First-principles data

r2SCAN gives trigonal Zr29Si8C8N30 (P-3m1, no. 164) a ΔH_f of -1.57 eV/atom. r²SCAN+rVV10 predicts that AgAu2NbTe4 (P-42m) has a ΔH_f of -0.25 eV/atom. r2SCAN predicts that tetragonal YSc2CdN (P4/mmm, no. 123) has a ΔH_f of -1.05 eV/atom. r²SCAN+rVV10 gives triclinic Mg3ZnBe4Te8 (P1, no. 1) a ΔH_f of -0.65 eV/atom. r2SCAN gives ZnV7O17 (P-1) a ΔH_f of -2.47 eV/atom. r²SCAN+rVV10 predicts that Sm3AsS3 (R3c) has a ΔH_f of -2.23 eV/atom. r²SCAN+U gives orthorhombic GdGaTiO5 (Pbam, no. 55) a ΔH_f of -3.17 eV/atom. r2SCAN predicts that monoclinic NdTaO4 (P2, no. 3) has a ΔH_f of -3.47 eV/atom. r2SCAN gives rhombohedral ZnTi2O4 (R3m, no. 160) a ΔH_f of -2.73 eV/atom. r²SCAN+rVV10 predicts that Cd2GeTe4 (I-4) has a ΔH_f of -0.31 eV/atom. LDA predicts that tetragonal TiAl2Ge (I-4m2, no. 119) has a ΔH_f of -0.41 eV/atom. r²SCAN+rVV10 predicts that triclinic Sc2Si2Te3S3 (P1, no. 1) has a ΔH_f of -1.07 eV/atom.